Calculated properties

The reaction Si-H* + SiH3(NSi2H6) → Si-SiH3* + disilazane (ligand exchange on a hydrogen-ended surface) on (2×1) dimer reconstruction of silicon (100) bearing one chemisorbed hydrogen atom on each dimer atom (lateral cell size 1.18 nm²) was studied in r2SCAN+rVV10 (remark: not checked against measurements), where its E(pre-reaction complex) − E(surface) − E(gas-phase reactant) equals -0.44 eV, its reaction energy with reactants and products at infinite separation equals 0.24 eV, its reaction energy ΔE from non-interacting reactants to adsorbed products, desorption not included equals -0.05 eV and its E_des of the gas-phase product equals 0.29 eV. CH3CH2CH2C* → CH3CH2CHC* + H* on C49 TiSi2(021) (Si-terminated, a < c < b setting) was studied in harmonic transition-state theory on optB88-vdW//rev-vdW-DF2 (remark: the same calculation in rev-vdW-DF2 missed its lab check on barriers), where its log10 of the forward rate constant in s⁻¹ at 200 °C equals 2.8, its log10 of the forward rate constant in s⁻¹ at 300 °C equals 4.5, its log10 of the forward rate constant in s⁻¹ at 400 °C equals 5.7 and its log10 of the site-normalized backward rate constant in s⁻¹ at unit coverages, 300 °C equals 6.3. Within HSE06, a molybdenum interstitial (Mo_i) in cubic indium(III) phosphide [#216] (remark: a lower state may be missing; less sure for a partly filled d or f shell; this method missed its lab check) is found to have a (+2/+1) charge transition level above the VBM of 0.49 eV and a (+2/+1) charge transition level below the CBM of 0.92 eV. the loss of one Br atom from adsorbed SiBr4 to the Mo(111) surface, leaving SiBr3* and Br* was studied in harmonic transition-state theory on optB88-vdW//rev-vdW-DF2 (remark: the same calculation in rev-vdW-DF2 missed its lab check on barriers; it probably has a faster way to split; no saddle, as the path falls straight to the products; a reactant or product has no intact minimum; further bonds break past the saddle), where its log10 of the site-normalized backward rate constant in s⁻¹ at unit coverages, 300 °C equals 5.1. Within HSE06, Ge- and Ti-codoped o-ZrO2 (Pca2₁), Ge at 3.12% and Ti at 3.12% of the cation sublattice (unstressed, one Zr30GeTiO64 special quasi-random structure, single-domain, long axis labelled 1, positive 3 along the polarization relative to the fluorite parent phase) (remark: not checked against measurements) is found to have a 33 component of the piezoelectric stress tensor e of -1.69 C/m2, a 31 component of the piezoelectric stress tensor e of -2.87 C/m2, a 32 component of the piezoelectric stress tensor e of -2.09 C/m2, a 15 component of the piezoelectric stress tensor e of -0.54 C/m2 and a 24 component of the piezoelectric stress tensor e of 0.79 C/m2. the polar AbA BcB configuration of parallel bilayer MoS2 (stacking listed bottom to top, anions in uppercase, under an out-of-plane electric field D/ε0, positive pointing up, fixed atomic positions) was studied in rev-vdW-DF2 (remark: not checked against measurements), where its α⊥/(ε_0A) (electronic polarizability normalized by area A, slope of potential step vs. field) equals 10.43 angstrom. gaseous Hf(NMe2)(OH) (name: (dimethylamido)(hydroxo)hafnium) was studied in binary-encounter-Bethe (BEB) theory on Hartree-Fock orbitals with an ωB97M-V threshold (remark: not checked against measurements; Hartree-Fock's electronic state may differ from DFT's), where its electron-impact total ionization cross section (TICS) at 8 eV equals 0.865 Å², its electron-impact total ionization cross section (TICS) at 10 eV equals 1.94 Å², its electron-impact total ionization cross section (TICS) at 12 eV equals 2.99 Å², its electron-impact total ionization cross section (TICS) at 15 eV equals 4.48 Å², its electron-impact total ionization cross section (TICS) at 20 eV equals 7.32 Å² and its electron-impact total ionization cross section (TICS) at 30 eV equals 11.3 Å². Within r2SCAN+rVV10//PBE0-D3(BJ), the gas-phase reaction Al(C2H5)2(CH3O) → Al(C2H5)(CH3O)(CH2) + CH3 (remark: not checked against measurements) is found to have a heat of reaction, ΔH, at 298 K of 312.6 kJ/mol. Within PBE0-D3(BJ), the gas-phase reaction ZrCl3(acac) → ZrCl3 + acac (acac: acetylacetonato) (remark: not checked against measurements) is found to have an enthalpy of bond dissociation at 298 K of 489.9 kJ/mol and an entropy of reaction, ΔS_rxn (T = 298 K, P = 1 bar) of 203 J/(mol K). Within r2SCAN+rVV10, the removal of one surface atom as GeCl4(g) on initially bare Ge(100), with buckled dimers (p(2×2)), after adsorbing 6.3 Cl per nm² (1.28 nm² cell) (remark: not checked against measurements; an upper bound) is found to have a removal energy at the easiest site found, with any ligands taken from the surface of 4.59 eV. Within transition-state theory on r2SCAN+rVV10, bis(ethylcyclopentadienyl)ruthenium adsorbed on a full inhibitor layer of (dimethylamino)trimethylsilane (bound by SiMe3(NMe2) + H* → SiC3H9* + C2H7N; 2.7 per nm²), less one molecule per cell, on amorphous Al2O3 with 7.2 OH per nm² (1.11 nm² cell, gas at 10 Pa) (remark: not checked against measurements; one patch of a glass that a learned potential made; the slab has a lower form; with estimated vibrations) is found to have a base-10 logarithm of the equilibrium fractional coverage of the intact adsorbate at 250 °C, without reactions of -6.3. Within rev-vdW-DF2, an ordered monolayer of the phosphonic acid C11H25O4P (R-PO(OH)2 → RPO3H* + ½ H2, R = 11-hydroxyundecyl) on clean W(110) single-crystal surface (Γ = 3.54 molecules nm⁻², 1/cell) is found to have a number of gauche defects in the tails of 0 per cell, an average number of bonds anchoring the adsorbate to the surface of 2 per molecule and an avg. bond length, adsorbate O to substrate W of 2.14 angstrom. the third transition state in the aqueous cleavage of the Si-O bond of Si(OSiH3)3-OH (a cluster model of SiO2) by H3PO4 (3 further explicit waters, etchant at 1 mol/L, associative path; at this point: Si-O breaks) was studied in ωB97M-V/SMD//B3LYP-D4, where its Wiberg bond order (WBO) of the silicon–oxygen bond to the leaving group equals 0.21, its central Si atomic charge (IAO) equals 1.90 e and its leaving-oxygen IAO charge equals -0.72 e. Within r2SCAN + T-matrix and Boltzmann transport, hydrogen at the carbon position (HC) in 3C-silicon carbide (1×10²⁰ cm⁻³ of defects in the +3 charge state, neglecting phonon-carrier scattering) (remark: this method missed its lab check on dopants that give free carriers; the defect's scattering is probably a little low; rough, as an atom is too loosely held to be harmonic) is found to have a mean phonon scattering rate at 2 THz due solely to defect-induced IFC changes of 3.1 ns⁻¹, a mean phonon scattering rate at 3 THz due solely to defect-induced IFC changes of 320 ns⁻¹, a mean phonon scattering rate at 4 THz due solely to defect-induced IFC changes of 49 ns⁻¹, a mean phonon scattering rate at 6 THz due solely to defect-induced IFC changes of 42 ns⁻¹, a mean phonon scattering rate at 8 THz due solely to defect-induced IFC changes of 140 ns⁻¹ and a mean phonon scattering rate at 12 THz due solely to defect-induced IFC changes of 94 ns⁻¹. Within HSE06-D3(BJ) on r2SCAN+rVV10 geometries, a parallel bilayer of PtSe2 on HfSe2 in AbC CaB stacking (site letters run upward, cations lowercase and anions uppercase, layers constrained to equal in-plane lattice constants) (remark: not checked against measurements; sensitive to the layer spacing, which this method didn't relax) is found to have a total energy relative to the AbC AbC-stacked bilayer of 166.47 meV per unit cell. an interstitial O2 molecule in amorphous In-Ga-Zn oxide (In:Ga:Zn = 1:2:1) (charge -2, as a peroxide ion, with O bonded to Ga at 1.92 Å, Ga at 2.03 Å, and O bonded to Ga at 1.89 Å) was studied in r2SCAN (remark: a learned potential made the glass; in a larger cell the conduction band may take its electrons), where its oxygen–oxygen bond length equals 1.465 angstrom, its highest harmonic frequency from a partial Hessian of the defect atoms only equals 917 cm⁻¹ and its mean atoms-in-molecules (AIM) charge of that oxygen equals -0.70 e. MoOCl2(ads) on Si-terminated MoSi2(112), tetragonal phase was studied in RPBE//rev-vdW-DF2 (remark: the same calculation in rev-vdW-DF2 missed its lab check; some starts fell apart, so it may be short-lived), where its adsorption energy (negative values indicate binding) equals -2.58 eV and its formation energy referenced to solid Mo and gas-phase HCl, H2O and H2 equals -2.01 eV. A Ga atom (bonded to 5 O; to 6 O without the defect; 2.23 Å from the defect) at an O vacancy holding two H (charge +2; as one H on metal and a hydroxyl; the missing O was bonded to 4 Ga; nearest metals Ga at 1.8 Å, Ga at 2.1 Å, Ga at 2.2 Å, Ga at 2.4 Å and Ga at 3.3 Å) in amorphous Ga2O3 (a-Ga2O3) was studied in LAK on r2SCAN geometries (remark: such values missed their lab check; a learned potential made the glass), where its ⁷¹Ga quadrupolar coupling constant C_Q equals -12.2 MHz. the aqueous cleavage of the Si-O bond of Si(OSi(OH)3)(OH)2-OSi(OH)3 (a cluster model of SiO2) by water (extra explicit H2O: 3, medium: pure water, mechanism: associative) was studied in PBE0-D3(BJ)/SMD//B3LYP-D4 (remark: this method missed its lab check; in ωB97M-V/SMD it lies below a neighboring minimum, so is no barrier from that side), where its relative Gibbs free energy of TS1 (Si-O bond forming and 2 H transfers, 25 °C, separated reactants set to zero) equals 65.4 kJ/mol and its free energy of the hydrogen-transfer transition state TS2 with respect to the isolated reactants at 25 °C equals 69.9 kJ/mol. the gas-phase reaction Bi(NEtMe)3 + NH3 → Bi(NH2)(NEtMe)2 + HNEtMe was studied in PBE0-D3(BJ), where its absolute wavenumber of the transition state's imaginary normal mode equals 950 cm⁻¹, its d(N-H) of the breaking bond in the transition state equals 1.392 angstrom, its d(Bi-N) of the breaking bond in the transition state equals 2.326 angstrom, its dTS(N-H), forming bond equals 1.200 angstrom and its dTS(Bi-N), forming bond equals 2.558 angstrom. The reaction N-H* + MoOCl4 → N-MoOCl3* + HCl on AlN(0001), with NH2 on three in four of the top Al atoms and NH3 on the rest (1.00 nm² cell) was studied in r2SCAN+rVV10 (remark: not checked against measurements; other bonds change too; the polar slab has an unscreened field), where its reaction energy between isolated reactants and isolated products equals -0.68 eV. LaNi4B [P6/mmm] (r2SCAN structure) was studied in r2SCAN + Boltzmann transport with a constant mean free path (remark: this method missed its lab check; so anisotropic that a polycrystal's value can lie far from the mean), where its ordinary Hall effect (OHE) coefficient in a weak a-axis magnetic field at 295 K (negative for electrons) equals 1.73 ×10⁻¹⁰ m³/C, its low-field ordinary Hall coeff. (295 K, B ∥ c, n-type negative) equals 5.34 ×10⁻¹⁰ m³/C and its ordinary Hall coefficient R0 in the weak-field limit at 295 K, averaged over directions (negative for electron-like carriers) equals 2.93 ×10⁻¹⁰ m³/C. Within r2SCAN ΔSCF, a Zn atom (neighbours O at 1.91, 1.93, 2.06 and 2.11 Å; nearest metal Zn at 2.74 Å; 3.86 Å from the defect) at an O vacancy (charge +2; the missing O was bonded to 1 Ga and 2 Zn; nearest metals Ga at 1.9 Å, Zn at 2.9 Å, Ga at 2.9 Å, Zn at 3.0 Å and Zn at 3.1 Å) in a-GaZnO (Ga:Zn = 2:1) (remark: not checked against measurements; a learned potential made the glass; without the cell's charged background, about 0.2 eV higher per unit of positive charge) is found to have a Zn 2p core-level binding energy shift relative to the Zn average in the defect-free film of 0.20 eV. the gas-phase addition of HCHO to MoO2I2 to form Mo(HCOO)(OH)I2 was studied in transition-state theory with Eckart tunneling on CCSD(T)//ωB97X-D3(BJ) (remark: not checked against measurements; needs a change of spin, so may be far slower; may be far slower at low pressure; a path in another spin may be far faster; its basis overbinds saddles with such heavy atoms, so the barrier is probably too low), where its singlet-channel log₁₀[k∞(100 °C)/(cm³ molecule⁻¹ s⁻¹)] equals -43.1, its singlet-channel log₁₀[k∞(200 °C)/(cm³ molecule⁻¹ s⁻¹)] equals -37.7, its singlet-channel log₁₀[k∞(300 °C)/(cm³ molecule⁻¹ s⁻¹)] equals -34.0 and its singlet-channel log₁₀[k∞(400 °C)/(cm³ molecule⁻¹ s⁻¹)] equals -31.3.